DFT results

## BaRhSbO6 (P312, trigonal)
mBJ results
hole effective mass (harmonic mean over directions): 3.187 mₑ
maximum site-projected spin moment: 1.141 μB

## Sc2As (P4/nmm)
DFT-PBEsol results
E_f: -1.04 eV per atom

## yttrium niobate (Cmcm, orthorhombic)
DFT (r2SCAN) results
remark: doubtful
hole effective mass (harmonic mean over directions): 2.181 mₑ

## ordered Mg0.25Hg0.25Zn0.5S (R3m, rhombohedral), under biaxial strain of +1.2% in the (0001) plane
DFT-PBEsol results
frequency of the lowest Γ-point optical mode (negative values denote imaginary frequencies): 31.14 cm^-1

## Ir3ZnGa2 (P4/mmm, tetragonal)
DFT (LDA) results
density of states within about 0.2 eV of the Fermi energy: 0.183 states/eV per atom

## alpha-tungsten, ε_[111] = +0.5%, uniaxial
DFT (r2SCAN) results
phonon-limited basal-plane resistivity at room temperature: 5.024 μΩ-cm
c-axis electron-phonon resistivity at room temperature: 5.072 μΩ-cm
λ_ep: 0.255
average distance an electron travels between collisions at room temperature: 19.41 nm
experiment: unstrained W (Im-3m): electron–phonon coupling constant 0.28 (bulk value); unstrained W (bcc, Im-3m): resistivity 5.65 μΩ cm (300 K); unstrained W (body-centered cubic, Im-3m): resistivity 5.5 μΩ cm

## SrGa4O7 (C2/c, monoclinic), +1.5% strain along [010], no Poisson relaxation
DFT-PBEsol results
frequency of the lowest Γ-point optical mode (negative values denote imaginary frequencies): 72.75 cm^-1
mean electronic dielectric constant ε_∞: 3.383
orientationally averaged refractive index in the long-wavelength limit: 1.839

## WPt2In (P4/mmm, tetragonal)
DFT (LDA) results
density of states within about 0.2 eV of the Fermi energy: 0.630 states/eV per atom

## ordered MgS0.8Te0.2 (I-4m2, tetragonal), under biaxial strain of +1.5% in the (001) plane
DFT-PBEsol results
remark: without LO-TO splitting
maximum zone-center phonon frequency (no LO-TO splitting): 368 cm^-1

## Sc2S2Se (Immm, orthorhombic)
PET-OMAD-S (machine-learned potential) results
atomic volume: 21.9 Å3/atom

## CrSnGe (I4mm, tetragonal)
RPA@r2SCAN results
energy of mixing ΔE_mix (reference states: CrSn2 and CrGe2, both in space group I4/mmm): 17.18 meV atom⁻¹

## Ga2Sb2TeS3Se2 (P1)
rev-vdW-DF2 results
remark: doubtful
hole effective mass (harmonic mean over directions): 1.320 mₑ

## MgHf2Sn (P4/mmm, tetragonal)
WC results
atomic volume: 20.8 Å3/atom

## AuInSn (Pmn21, orthorhombic)
hybrid DFT (HSE06) results
E_f: -0.12 eV per atom

## MgTlBiCl6 (P312, trigonal)
hybrid DFT (HSE06) results
atomic volume: 32.1 Å3/atom

## CsIrTe2 (R-3m, rhombohedral), ε_[0001] = +2.25%, uniaxial
hybrid DFT (HSE06) results
calculated smallest direct gap: 1.655 eV

## CsTaOBr4 (C2, monoclinic)
DFT (r2SCAN) results
mean electronic dielectric constant ε_∞: 3.600
orientationally averaged refractive index in the long-wavelength limit: 1.897

## CaCuAl (P-6m2)
mBEEF results
density of states within about 0.2 eV of the Fermi energy: 0.588 states/eV per atom
average v_F: 6.720 10⁵ m/s
E − E(P-62m): 49.85 meV atom⁻¹

## HfNiGe (P63mc)
r2SCAN+rVV10 results
E_f: -0.79 eV per atom

## Mg2GeO4 (Imma)
DFT (r2SCAN) results
calculated bandgap: 3.80 eV
experiment: Mg2GeO4 (spinel, Fd-3m): optical gap 5.1 eV (film, spectroscopic ellipsometry)

## ScC3O6H3 (R3m, rhombohedral)
MACE-MPA-0 (machine-learned potential) results
atomic volume: 9.1 Å3/atom

## TiIrZnAl (F-43m, cubic)
rVV10 results
atomic volume: 14.8 Å3/atom

## LiLuTe2 (R-3m, rhombohedral)
DFT (LDA) results
CBM effective mass: 0.33 mₑ

## Cs2AuF (R-3m)
WC results
CBM effective mass: 0.42 mₑ